DFT results

Crystal & Space group & Method & Result \\
\hline
AgMnSe2 & P-3m1 & r2SCAN & resistivity × MFP, worst axis 39.2 ×10⁻¹⁶ Ω m²; degree of spin polarization of the current 100 % \\
La3Fe13B2 & P6/mmm & r2SCAN & resistivity × MFP, worst axis 22.2 ×10⁻¹⁶ Ω m²; degree of spin polarization of the current 48 % \\
Sr2CaYTe4 & P2/m & r²SCAN+rVV10 & resistivity × MFP, worst axis 39.6 ×10⁻¹⁶ Ω m² \\
Ni3RuAl4 & P4/mmm & r2SCAN & resistivity × MFP, worst axis 25.3 ×10⁻¹⁶ Ω m² \\
Ba2Ag3Al5 & Ibam & r2SCAN & resistivity × MFP, worst axis 30.9 ×10⁻¹⁶ Ω m² \\
LaHfZrIr2 & I-4m2 & r2SCAN & resistivity × MFP, worst axis 20.8 ×10⁻¹⁶ Ω m² \\
Ce2Pt2In & P4/mbm & r2SCAN & resistivity × MFP, worst axis 25.2 ×10⁻¹⁶ Ω m² \\
Ba3Zn2Bi4 & C2/m & r²SCAN+rVV10 & resistivity × MFP, worst axis 564 ×10⁻¹⁶ Ω m² \\
CuPdS2 & Pmna & r2SCAN & resistivity × MFP, worst axis 39.3 ×10⁻¹⁶ Ω m² \\
MoCrIr2 & Pmm2 & r2SCAN & resistivity × MFP, worst axis 22.8 ×10⁻¹⁶ Ω m² \\
copper dialuminide & Pnma & r2SCAN & resistivity × MFP, worst axis 16.3 ×10⁻¹⁶ Ω m² \\
CaRhIrGa2 & I-4m2 & r2SCAN & resistivity × MFP, worst axis 51.7 ×10⁻¹⁶ Ω m² \\
Sn4BiSb & Pmmm & r²SCAN+rVV10 & resistivity × MFP, worst axis 8.91 ×10⁻¹⁶ Ω m² \\
Ca6CuZn2 & Immm & r2SCAN & resistivity × MFP, worst axis 32.8 ×10⁻¹⁶ Ω m²; degree of spin polarization of the current 4 % \\
Sr2RhPdGa4 & Amm2 & r2SCAN & resistivity × MFP, worst axis 23.0 ×10⁻¹⁶ Ω m² \\
SrYPt2 & P4/mmm & r2SCAN & resistivity × MFP, worst axis 13.6 ×10⁻¹⁶ Ω m² \\
HfMn3Pt12 & P4/mmm & r2SCAN & resistivity × MFP, worst axis 15.2 ×10⁻¹⁶ Ω m²; degree of spin polarization of the current 10 % \\
Ca2FeO4 & I41/acd & r²SCAN+U & resistivity × MFP, worst axis 273 ×10⁻¹⁶ Ω m²; degree of spin polarization of the current 100 % \\
ordered TiGe0.125Si0.875 & P-1 & r2SCAN & resistivity × MFP, worst axis 37.2 ×10⁻¹⁶ Ω m² \\
BaAu2Bi2 & P21/m & r²SCAN+rVV10 & resistivity × MFP, worst axis 89.1 ×10⁻¹⁶ Ω m² \\
CuCrHfS4 & P2_1/m & r2SCAN & resistivity × MFP, worst axis 609 ×10⁻¹⁶ Ω m²; degree of spin polarization of the current 13 % \\
ZrTiNi2Cu2Al2 & P-4m2 & r2SCAN & resistivity × MFP, worst axis 17.1 ×10⁻¹⁶ Ω m² \\
TiFeAl & Cmcm & r2SCAN & resistivity × MFP, worst axis 17.2 ×10⁻¹⁶ Ω m²; degree of spin polarization of the current 52 % \\
La8Cu2In & C2/m & r2SCAN & resistivity × MFP, worst axis 39.5 ×10⁻¹⁶ Ω m² \\
Y6Zn5Ge & Cmmm & r2SCAN & resistivity × MFP, worst axis 30.6 ×10⁻¹⁶ Ω m² \\
Pd4Cu & I4/mmm & r2SCAN & resistivity × MFP, worst axis 9.88 ×10⁻¹⁶ Ω m²; degree of spin polarization of the current 16 % \\
ZrZn & Pnma & r2SCAN & resistivity × MFP, worst axis 27.4 ×10⁻¹⁶ Ω m² \\
Ti5MnCo6 & Cmmm & r2SCAN & resistivity × MFP, worst axis 20.3 ×10⁻¹⁶ Ω m²; degree of spin polarization of the current 33 % \\
Au2BiSb3 & R-3 & r²SCAN+rVV10 & resistivity × MFP, worst axis 18.9 ×10⁻¹⁶ Ω m² \\
La2MgNi2 & P4/mbm & r2SCAN & resistivity × MFP, worst axis 20.6 ×10⁻¹⁶ Ω m² \\
Ta2Co3Rh3 & Pmmm & r2SCAN & resistivity × MFP, worst axis 20.9 ×10⁻¹⁶ Ω m²; degree of spin polarization of the current -29 % \\
AgAl4 & I4/mmm & r2SCAN & resistivity × MFP, worst axis 10.8 ×10⁻¹⁶ Ω m² \\